Simulation summary

MACE-MPA-0 (machine-learned potential) predicts that MgPtPdGe in Pmmm has an atomic volume of 15.5 A^3/atom.
DFT (r2SCAN) gives Ca3PbF8 in Pm-3m a calculated smallest valence-to-conduction band gap at the same k-point of 6.088 eV.
DFT-PBEsol predicts that AuCu4Sn in F-43m has a compression modulus of 139 GPa.
DFT (LDA) gives Cu4In in I4/m an electronic density of states near the Fermi level (within about 0.4 eV) of 0.296 states/eV per atom.
r²SCAN+D3(BJ)-ATM predicts that Hf3CN2 in P-62m has an atomic volume of 12.2 A^3/atom.
DFT-PBEsol predicts that corundum-type V2O3 (+0.8% uniaxial deformation along [0001]) (remark: doubtful) has a strain energy of 0.510 meV atom⁻¹ and a σ (uniaxial, tension positive) of 2.207 GPa.
DFT (r2SCAN) predicts that Na2PbGeCl6 in R3 has a conduction-band effective mass of 0.94 m0.
DFT (r2SCAN) predicts that ZnCd2C3N6 in C2/m (+2% (010) biaxial strain, out-of-plane dimension fixed) has a softest optical mode frequency at q = 0 (negative if unstable) of 78.87 cm⁻¹, an average high-frequency dielectric constant of 4.246 and a static refractive index n(0) averaged over directions of 2.061.
DFT-PBEsol gives PbHgTe2 in Pmn2_1 (at p = 1 GPa) a calculated energy band gap of 0.00 eV.
DFT-PBEsol gives V2AlC MAX phase in P63/mmc a softest optical mode frequency at q = 0 (negative if unstable) of 110.4 cm⁻¹.
DFT (r2SCAN) gives TiAuGa in F-43m a formation energy per atom of -0.48 eV per atom.
DFT-PBEsol predicts that Pb2SnGeAs4 in I-4 (remark: doubtful: it relaxed to a cell whose proportions differ from the given one's by over 8%) has a softest optical mode frequency at q = 0 (negative if unstable) of 24.87 cm⁻¹.